ring-opening step cyclo[SiSiSi]* → SiSiSi* on the Mo(321) surface; rev-vdW-DF2 (remark: the saddle has no imaginary mode on a rigid slab); Si-Si distance in the transition state (breaking bond): 3.48 Å; net Bader charge on the adsorbate in the transition state: -0.77 e; zero-point correction to the forward barrier: 0.00 eV
the reaction SiH3SiHSiH3* → SiH3SiH* + SiH3* on Si-terminated tetragonal MoSi2(112); rev-vdW-DF2 (remark: the saddle is mainly another motion than the bond's breaking); Si-Si distance in the transition state (breaking bond): 2.40 Å; magnitude of the transition state's imaginary frequency (rigid slab): 65 cm-1; net Bader charge on the adsorbate in the transition state: 0.00 e; zero-point correction to the forward barrier: -0.01 eV